DFT results

[transition-state theory on r²SCAN+rVV10 (no better than guessing on published processes)] bare Mo(110) versus amorphous TiO2 with 4.1 OH per nm², initial uptake of MoOCl4 with no inhibitor, precursor at 10 Pa (remark: this method missed its lab check on sticking probabilities; first steps on ideal surfaces, not a film's selectivity; one patch of a glass that a learned potential made; this approach missed its lab check on selectivity; uptake on Mo(110) may be too high): log10 of the uptake rate ratio of Mo(110) to TiO2 at 250 °C = 0.0, log10 of the uptake rate ratio of Mo(110) to TiO2 at 400 °C = 0.3, log10 of the uptake rate ratio of Mo(110) to TiO2 at 550 °C = 0.9